With ωB97M-V/SMD//B3LYP-D4, we obtain for the aqueous cleavage of the Si-O bond of Si(CH(CH3)2)(OH)2-OSiH3 (a cluster model of a low-k film or a silane's monolayer) by HF (associative pathway, 3 additional explicit waters, etchant concentration 1 mol/L) (remark: this method missed its lab check) a maximum Gibbs energy rise from the reactants or any minimum to a later transition state at 25 °C of 65.5 kJ mol⁻¹, a log10 of the Eyring rate constant per bond (s⁻¹) at 25 °C and 1 M etchant of 1.3 and a decimal logarithm of the second-order Eyring rate coefficient per bond in dm³ mol⁻¹ s⁻¹ at 25 °C and infinite dilution of 1.3.
Calculations on the F_O–B_Si complex in alpha-quartz silica (No. 154) (charge -1, spin 1/2, about C1 symmetry, nucleus: O with 2 Si at 1.60 to 1.65 Å, 1.65 Å from the atom with the most spin, the higher in isotropic coupling's size of 2 such) with PBEsol on HSE06 geometries (remark: this charge is never the stable one) yield a ¹⁷O isotropic hyperfine coupling constant of -65.3 MHz, an A_dip(¹⁷O) (A∥ = A_iso + 2A_dip) of -5.32 MHz, a ¹⁷O NQCC of -5.28 MHz and a spin-up minus spin-down electron count in the atom's Voronoi cell of 0.040 electrons.
Calculations on perovskite SrHfO3 ((111) film at 0% biaxial strain, space group Pnma, pseudocubic axes a ≤ b ≤ c) with PBEsol on r2SCAN+rVV10 geometries (remark: not checked against measurements) yield an avg. O Born effective charge (BEC, aa component) of -2.73 e, a mean Born charge of oxygen in the b direction of -2.75 e and a site-averaged BEC of O along c of -2.75 e.
Calculations on Si on Al's site in alpha-Al2O3 (R-3c) (charge -1) with r²SCAN yield an Al Bader charge averaged over 3 atoms located 4.0 Å from the center of the defect of 2.50 e and a Bader charge of one O atom 4.5 Å from the defect center of -1.67 e.
Calculations on one Y atom on free-standing monolayer 1H-WS2 with two S vacancies, one in each face and as close as they can be with RPBE on r2SCAN+rVV10 geometries (remark: the same calculation in r2SCAN+rVV10 missed its lab check) yield a binding strength at the deepest site, measured from the isolated atom (positive if bound) of 3.88 eV, an energy at the penetration transition state, referenced to the free atom of 1.90 eV, a most favourable site energy, adatom on the perfect sheet taken as zero of -2.64 eV and an E_TS for penetration vs. adatom on the pristine sheet of 3.13 eV.
Calculations on the product complex of the gas-phase oxygen transfer Ir(acac)(CO)2 + N2O → IrO(acac)(CO)2 + N2 (singlet; acac: acetylacetonate) with ωB97M-V//ωB97X-D3(BJ) (remark: not checked against measurements; spin-contaminated) yield an enthalpy change from the free reactants at 298 K of 78.3 kJ mol⁻¹.
Calculations on methoxo(methyl)bis(methylcyclopentadienyl)hafnium adsorbed on a full inhibitor layer of butylphosphonic acid (bound by BuPO3H2 + OH* → PC4H10O3* + H2O; 3.3 per nm²) on amorphous HfO2 with 6.7 OH per nm² (1.19 nm² cell) with transition-state theory on optB88-vdW//r2SCAN+rVV10 (remark: not checked against measurements; one patch of a glass that a learned potential made; with estimated vibrations) yield an Arrhenius parameter E_a of molecular desorption at 250 °C of 1.07 eV, a log10[k_des,mol (s⁻¹)] at 150 °C of 6.0, a log10[k_des,mol (s⁻¹)] at 250 °C of 8.5 and a log10[k_des,mol (s⁻¹)] at 350 °C of 10.1.
Calculations on a C dangling bond (backed by three Si) near the interface of Al2O3 on 4H-SiC(0001) (0.9 Å into the 4H-SiC from interface 2, the C face, (000-1), of 4H-SiC against Al2O3, total charge 0, reaction: C• + H2 → C-H + H) with RPBE (remark: one path at one site in one model; the released atom ends up bonded, not free; the start is hardly a minimum; the products have a lower arrangement; the same calculation in HSE06 missed its lab check) yield an energy change of the reaction (products minus reactants) of -0.33 eV.
Calculations on cleavage along a (100) plane doped with Sn at Cu sites in Cu (copper) (No. 225) (3.92 Sn atoms/nm² (1 per 4 primitive surface cells), charge-neutral supercell, cleaved between atomic layers 1.79 Å apart) with r²SCAN (remark: this method missed its lab check) yield a change in relaxed cleavage energy per tin atom (energy of segregation from the crystal to the cleaved surface, negative means embrittlement) of -1.51 eV and a relaxed (W_sep − W_sep,pure)/W_sep,pure of -27.2 %.
Calculations on Cu_C in cubic diamond (carbon) (charge -2, spin 1/2, about Cs symmetry, nucleus: C with 4 C at 1.49 to 1.56 Å, 2.6 Å from the atom with the most spin, mean of 3 alike) with PBEsol on HSE06 geometries yield a ¹³C isotropic hyperfine parameter a_iso of -9.71 MHz, a dipolar ¹³C hyperfine coupling constant T (A∥ = a_iso + 2T) of 0.84 MHz and a spin-up minus spin-down electron count in the atom's Voronoi cell of 0.003 electrons.
With r²SCAN, we obtain for Ru_Si substitution at the Σ11 (113)[1-10] STGB in CaF2-type CoSi2 (areal solute density 2.13 atoms/nm²) a nearest-neighbor Ru-Si distance (shortest) of 2.40 Å, a nearest-neighbor Ru-Co distance (shortest) of 2.69 Å, a Bader charge q_B of the Ru impurity of -0.81 e and a segregation-induced normal expansion of the grain boundary, relative to the undecorated boundary of -0.08 Å.
Calculations on BuNH2 adsorbed on bare TiN(100) (coverage 0.86 per nm², intact) with vdW-DF2 (remark: the same calculation in r2SCAN+rVV10 missed its lab check) yield an E_ad (negative values indicate attraction to the surface) of -1.07 eV.
Calculations on the reaction N-SiH(NMe2)2* + N2H4 → N-SiH(NMe2)(NHNH2)* + HNMe2 (co-reactant's ligand exchange; following N-H* + SiH(NMe2)3 → N-SiH(NMe2)2* + HNMe2; the grafted Si is bonded to one NH of the surface) on β-Si3N4(0001) with 6.0 surface NH2 and 6.0 surface NH species per square nanometre (1.50 nm² surface cell) with ωB97M-V//r2SCAN+rVV10 with a CCSD(T) cluster correction (remark: not checked against measurements) yield an adsorption energy before reaction, E(adsorbed) − E(separated) of -0.50 eV, a ΔE_rxn from the separated reactants to the separated products of 0.19 eV, a product-complex energy relative to the separated reactants (products adsorbed, not yet desorbed) of -0.22 eV and an energy cost of desorbing the gaseous product from the surface of 0.41 eV.
With optB86b-vdW on r2SCAN geometries, we obtain for cobalt diffusion by exchange with a vacancy in Zr (zirconium) (No. 194) (on the Zr sublattice, in a pair with one Zr vacancy) (remark: not checked against measurements) a vacancy–solute binding energy, positive for attraction of 0.18 eV.
With PBE0-D3(BJ), we obtain for gaseous Ga(OAc) an interatomic distance between the central gallium atom and the oxygen atom of the ligand of 2.127 Å, an intrinsic atomic orbital partial charge on the central gallium of 0.51 e and a Q_Bader of the central Ga of 0.75 e.
Calculations on Al,Ce-codoped m-Hf0.5Zr0.5O2 (P21/c), 12.5% Al and 6.25% Ce per cation site, compensating V_O on 3.12% of O sites (zero external stress, random alloy modelled by one Hf13Zr13Al4Ce2O62 SQS) with r2SCAN+rVV10 (remark: not checked against measurements) yield a Hill bulk modulus, B_H of 187 GPa and a Hill-averaged shear modulus of 86 GPa.
Calculations on zinc- and niobium-codoped wurtzite GaN, with 33.3% and 16.7% of cation sites occupied, respectively (zero external stress, random alloy modelled by one Ga24Zn16Nb8N48 SQS) with PBEsol (remark: the same calculation in HSE06 missed its lab check) yield a theoretical energy gap (counting any defect levels) of 0.80 eV.
With transition-state theory on optB88-vdW//r2SCAN+rVV10, we obtain for the reaction MoCp2H2 → MoH(C5H5)2* + H* (MoCp2H2 = bis(cyclopentadienyl)dihydridomolybdenum) on bare Ru(0001) (1.01 nm² cell, gas at 10 Pa) (remark: r2SCAN+rVV10 missed its lab check on sticking probabilities; a higher saddle may lie on the way; a lower path may exist; a structure isn't fully relaxed; assumes that the H is carried off; crowded by its periodic images; the adsorbed molecule has a nearly broken bond; with estimated vibrations) a log10(r_net / s⁻¹) per site at 150 °C, competing reactions neglected of -4.8, a log10(r_net / s⁻¹) per site at 250 °C, competing reactions neglected of -1.4, a log10(r_net / s⁻¹) per site at 350 °C, competing reactions neglected of 0.9 and a log10(r_net / s⁻¹) per site at 450 °C, competing reactions neglected of 2.6.
Calculations on RhAl(110) slab with Al/Rh termination and an OH adsorbate layer (surface cell area 1.01 nm²) with rev-vdW-DF2 (remark: not checked against measurements; the surface itself rearranges) yield an integral formation energy per adsorbate at 9.9 nm⁻², H2O(g)/H2(g) references of -0.72 eV, an integral formation energy per adsorbate at 11.9 nm⁻², H2O(g)/H2(g) references of -0.72 eV and an integral formation energy per adsorbate at 13.8 nm⁻², H2O(g)/H2(g) references of -0.69 eV.
Calculations on the surface reaction TaF5(a) → TaF4(a) + F(a) on the N termination of ε-TaN(10-11) with harmonic transition-state theory on rev-vdW-DF2 (remark: this method missed its lab check on barriers; no saddle was found on the path) yield a log10 of the forward rate coefficient in s⁻¹ at 200 °C of 12.4, a log10 of the forward rate coefficient in s⁻¹ at 300 °C of 12.7, a log10 of the forward rate coefficient in s⁻¹ at 400 °C of 12.9, a log10 of the backward rate constant in site⁻¹ s⁻¹ at 300 °C and unit coverages of 3.2 and a log10 of the fraction of gas-phase collisions with the surface that lead to reaction at 300 °C of 0.0.
Calculations on a Ga atom (bonded to 5 O; 3.35 Å from the defect) at an O vacancy (charge 0; the missing O was bonded to 1 In and 2 Ga; nearest metals Ga at 1.2 Å, In at 1.9 Å, Ga at 2.1 Å, Ga at 3.3 Å and Zn at 3.4 Å) in a-InGaZnO (In:Ga:Zn = 2:1:2) with LAK on r2SCAN geometries (remark: such values missed their lab check; a learned potential made the glass; it may ionize in a larger cell; the sign means little, as η is near 1) yield a ⁷¹Ga QCC (C_Q) of -14.9 MHz.
Calculations on the gas-phase reaction LuF3 → LuF2 + F with PBE0-D3(BJ) (remark: not checked against measurements) yield a BDE_298 of 606.0 kJ mol⁻¹ and a ΔS_rxn at 298 K and 1 bar of 131 J/(mol K).
With rev-vdW-DF2, we obtain for the band of the Sn-H stretch of SnH3 bonded to Si (the higher in wavenumber of 2 such; one mode per cell) at the reacting site after the step SnH4(g) → SnH3* + H* (at the two atoms of one dimer (bare Si and bare Si)) on clean Si(001)-2×1 (2.4 nm² cell) (remark: not checked against measurements; the product may have lower forms) an out-of-plane IR intensity per cell of 63 km/mol.
Calculations on the bond scission of adsorbed SiI2CH2CHCH2 that gives CH2CHCH2* and SiI2* on the Si-terminated (111) surface of NiSi2 with harmonic transition-state theory on r2SCAN+rVV10//rev-vdW-DF2 (remark: the same calculation in rev-vdW-DF2 missed its lab check on barriers; a reactant or product has no intact minimum; further bonds break past the saddle) yield a log10 of the forward rate coefficient in s⁻¹ at 200 °C of 1.6, a log10 of the forward rate coefficient in s⁻¹ at 300 °C of 3.9 and a log10 of the forward rate coefficient in s⁻¹ at 400 °C of 5.5.
Calculations on monoclinic (P21/c) Hf0.5Zr0.5O2 with Al on 6.25% of the cation sites and compensating vacancies on 1.56% of the O sites (clamped to the polar phase's (001) plane at +1% biaxial strain, in its own lowest orientation, one quasi-random Hf15Zr15Al2O63 cell) with r2SCAN+rVV10 yield an effective coordination number of Al of 5.2, a mean bond length of aluminum atoms of 1.914 Å, an effective coordination number of Hf of 6.6, a mean bond length of hafnium atoms of 2.116 Å, an effective coordination number of Zr of 6.5 and a mean bond length of zirconium atoms of 2.122 Å.
With r2SCAN+rVV10, we obtain for the reaction SiH2(g) → SiH2* (addition to dangling bonds; the Si atom bridges the two sites) at two neighbouring atoms of a step's edge (bare C and bare C) on 4H-SiC(0001) with single-bilayer steps and hydrogen passivation everywhere but the reaction site (2.62 nm² surface cell) (remark: a structure isn't fully relaxed) a ΔZPE of the transition state relative to the separated reactants of 0.19 eV and a zero-point correction to ΔE_rxn, from the separated reactants to the product of 0.20 eV.
Calculations on CpH adsorbed on Si-terminated TiSi(210) (axes b < c < a) with r2SCAN+rVV10//rev-vdW-DF2 (remark: the same calculation in rev-vdW-DF2 missed its lab check on binding energies) yield a G_ads (harmonic), 10 Pa, 200 °C of 0.35 eV, a G_ads (harmonic), 10 Pa, 300 °C of 0.63 eV and a G_ads (harmonic), 10 Pa, 400 °C of 0.90 eV.
With PBE0-D3(BJ)//ωB97X-D3(BJ), we obtain for the gas-phase dissociation AuMe(PH3) → AuMe + PH3 (remark: not checked against measurements) a BDE(0 K) of 1.50 eV.
With r2SCAN ΔSCF on r2SCAN+rVV10 geometries, we obtain for an O atom (bonded to H and C) of intact adsorbed acetic acid on clean (110)-oriented NiAl surface (coverage 1.08 × 10¹⁴ cm⁻²) (remark: its lab check passed, but had no case like this; at best metastable, as a reacted form is lower) an O 1s BE (vs. E_F, one-point calibration to experiment) of 533.68 eV.
Calculations on an In atom (bonded to 5 O; 3.46 Å from the defect) at interstitial H (charge -1; as H on metal; nearest metals Ga at 1.5 Å, In at 2.3 Å, In at 2.9 Å, In at 3.1 Å and In at 3.3 Å) in a-InGaZnO (In:Ga:Zn = 2:1:1) with r²SCAN (remark: not checked against measurements; a learned potential made the glass; usually not the lowest form at this charge; includes a lasting rearrangement of the glass; without the cell's charged background, about 0.2 eV higher per unit of positive charge; with the core hole its sign may differ) yield an initial-state ΔBE(In 1s) vs. the In mean in the defect-free film of -0.13 eV and a defect-induced initial-state shift in the In 1s binding energy of the same atom of 0.29 eV.
Calculations on polar orthorhombic ZrO2 (space group Pca2_1) with 12.5% of the cations replaced by Al and 12.5% by Ta (zero external stress, random alloy modelled by one Zr24Al4Ta4O64 SQS) with r2SCAN+rVV10 (remark: not checked against measurements) yield a cell parameter a of 5.304 Å, a unit-cell parameter b of 4.975 Å and a cell length c of 5.040 Å.
With PBEsol, we obtain for SrTiO3 perovskite (coherent epitaxial (110) film on SrMoO3 substrate, space group P1, axes a_pc ≤ b_pc) (remark: the same calculation in PBEsol on the r2SCAN+rVV10 structure missed its lab check) an electronic dielectric constant along a of 6.02, a bb component of the electronic dielectric tensor of 5.98 and a clamped-ion dielectric constant in the c direction of 5.87.